La2Pt2SbP (No. 156); DFT-r2SCAN; N(E) within ~0.2 eV of EF: 0.382 states/eV per atom
Ba4Sr3Ca2 (No. 12), (100) slab, film 9.0 angstroms in thickness; DFT-HSE06; N(E) within ~0.2 eV of EF: 1.668 states/eV per atom
Ni2ZnAl2 (No. 164), (0001) slab, film 4.9 angstroms in thickness; DFT (LDA) (remark: doubtful); N(E) within ~0.2 eV of EF: 0.484 states/eV per atom
Y2Cr2CSi2 (C2/m); DFT-r2SCAN; N(E) within ~0.2 eV of EF: 0.363 states/eV per atom
VFe2Pt2, (001) film, ~8 Å thick ({110} of the parent tetragonal lattice); DFT-PBEsol (remark: doubtful); N(E) within ~0.2 eV of EF: 1.079 states/eV per atom; spin polarization around the Fermi energy: -34.87 %; maximum local spin moment: 2.766 Bohr magnetons
Ta2Ru3Al (No. 123), (110) slab, film 8.8 angstroms in thickness; DFT-r2SCAN (remark: doubtful); N(E) within ~0.2 eV of EF: 0.449 states/eV per atom
Fe3B2 (No. 127); DFT (LDA); N(E) within ~0.2 eV of EF: 0.853 states/eV per atom; spin polarization around the Fermi energy: -27.10 %; maximum local spin moment: 1.776 Bohr magnetons
BaRu2BP (No. 107); DFT-r2SCAN; N(E) within ~0.2 eV of EF: 0.220 states/eV per atom; modulus of rigidity (Hill average): 51.19 GPa; E_VRH: 130.2 GPa; elastic stiffness coefficient c11: 225.7 GPa; elastic stiffness coefficient c12: 73.29 GPa; elastic stiffness coefficient c13: 50.88 GPa